First-principles data

AlAuV4B2 (P-6m2, no. 187) by OFR2 -> cell volume per atom 12.5 Å^3/atom
Heusler GaNi2Ti (Fm-3m, no. 225) by SevenNet-0 (machine-learned potential) -> stiffness matrix element C11 163.9 GPa, stiffness matrix element C12 171.9 GPa, stiffness matrix element C44 -22.01 GPa
PdSnTe3Se (P3m1, no. 156), +1.5% biaxial strain parallel to (0001), zero out-of-plane strain by MACE-MPA-0 (machine-learned potential) -> strain energy per atom 3.829 meV atom⁻¹, mean biaxial stress (tension positive) 1.470 GPa
Pb3MgS3Se (R3m, no. 160) by HSE12 -> calculated E_g (direct) 1.311 eV